| crystal | space group | system | theory | remark | ⁹⁵Mo nuclear quadrupole coupling constant [MHz] |
|---|---|---|---|---|---|
| 3C-SiC | F-43m | Mo on Si's site, 3C polytype, charge +1, spin 1/2, about D2d symmetry, nucleus: Mo with 4 C at 1.98 Å, part of the defect and with the most spin | PBEsol on HSE06 geometries | not checked against measurements | -4.97 |